{"formula": "tantalum diselenide", "case": "nanosheet, constrained to the VSe2 lattice", "xc": "PBEsol", "mean density of states in a window of roughly ±0.2 eV centred on EF [states/eV per atom]": 0.617}